Calculated properties

PBEsol ΔSCF on r²SCAN+rVV10 geometries run on hydroxylated wurtzite ZnO(0001), with 5.6 bridging OH per nm², surface Zn atom (bonded to 4 O; 1.3 Å below the adsorbate-free surface's top heavy atom; Zn-O 1.95 to 2.03 Å) beside the adsorbed product of the step OH* + AcOH → OAc* + H2O, coverage 0.92 per nm² (remark: the slab has an unscreened polarization field; the slab's own field lowers the top's lines by roughly 0.2 eV against the substrate's; the product may have lower forms) finished: XPS chemical shift of Zn 2p3/2 from the substrate component = 0.22 eV